PBEsol+D3 run on CdAt2 (space group R-3m, No. 166), 2D slab, 1 monolayer finished: EA = 3.8 eV
r2SCAN+D3(BJ) run on BiAlSe (space group P2_1/m, No. 11), 2D slab, 2L finished: EA = 3.4 eV
HISS run on HfBaSe3 (space group Cmcm, No. 63), (0 0 1) face, film thickness 10.4 Å finished: EA = 3.2 eV
vdW-DF2 run on AlGa2PAs2 (space group Imm2, No. 44), (0 1 0) face, film thickness 4.0 Å finished: EA = 3.7 eV
DFT-PBEsol run on CuMgP (space group F-43m, No. 216), (1 1 0) face, film thickness 8.2 Å finished: EA = 3.2 eV
r2SCAN+D4+SOC run on AlBaSiF (space group P4/nmm, No. 129), (1 0 0) face, film thickness 8.4 Å finished: EA = 3.2 eV
BLYP run on Rb2NaIrCl6 (space group P-3m1), (11-20) surface, 7.0 Å film finished: EA = 2.7 eV
DFT-r2SCAN run on MoVO5 (space group Cm, No. 8), (0 1 0) face, film thickness 7.4 Å finished: EA = 5.1 eV
DFT-PBEsol run on Cd2PbSTe2 (space group P3m1, No. 156), (11-20) face, film thickness 7.0 Å finished: EA = 3.6 eV
DFT-r2SCAN run on SnPbO3 (space group R-3, No. 148), (11-20) face, film thickness 5.5 Å finished: EA = 3.3 eV
DFT-PBEsol run on AlGa3As2Sb2 (space group Cm, No. 8), (0 1 0) face, film thickness 8.4 Å finished: EA = 4.1 eV
DFT-HSE06 run on Nb2Ca2O7 (space group C2/m, No. 12), (1 1 0) face, film thickness 16.4 Å finished: EA = 2.3 eV